MoOI/Mo(110)
functional: rev-vdW-DF2
minimum Mo-Mo bond length between adsorbate and surface: 2.42 angstrom
d_min(I–Mo), adsorbate I to surface Mo: 2.89 angstrom
d_min(O–Mo), adsorbate O to surface Mo: 2.09 angstrom
Mo-I bond length of the adsorbed species: 2.91 angstrom
Mo-O bond length of the adsorbed species: 2.12 angstrom